Simulation summary

compound & space group & case & theory & net spin on the atom (in its Voronoi cell) [electrons] \\
\hline
monoclinic HfO$_{2}$ & P2$_{1}$/c, No. 14 & Pd incorporated on the Hf sublattice, charge +1, spin 1/2, about C1 symmetry, nucleus: Hf with 7 O at 2.04 to 2.32 Å, 2.32 Å from the atom with the most spin & r2SCAN on HSE06 geometries & -0.010 \\
4H-SiC & - & complex of O incorporated on the C sublattice and Ge incorporated on the Si sublattice, 4H polytype, charge +1, spin 1/2, on the hexagonal site of C and the quasi-cubic site of Si, about Cs symmetry, nucleus: Si with 4 C at 1.86 to 1.89 Å, 2.96 Å from the atom with the most spin & PBEsol on HSE06 geometries & 0.025 \\